DFT-HSE06 gives interstitial H (charge 0; as H on metal; nearest metals In at 2.1 Å, Ga at 2.7 Å, In at 2.8 Å, In at 3.2 Å and Ga at 3.2 Å) in amorphous In-Ga oxide (In:Ga = 2:1) (remark: not checked against measurements; a learned potential made the glass; the structure isn't a minimum in HSE06) an energy relative to the mean of the two neighbouring charge states (positive if this form is never stable, counting only the hydride at -1) of 2.71 eV.
DFT-HSE06 gives an O vacancy holding one H (charge 0; as H on metal; the missing O was bonded to 1 In, 1 Ga and 1 Zn; nearest metals Ga at 1.7 Å, Zn at 2.2 Å, In at 2.3 Å, Ga at 2.8 Å and Ga at 3.3 Å) in amorphous InGaZnO4 of low density (5.53 g/cm³) (remark: not checked against measurements; a learned potential made the glass; it may ionize in a larger cell) an energy relative to the mean of the two neighbouring charge states (positive if this form is never stable) of 1.75 eV.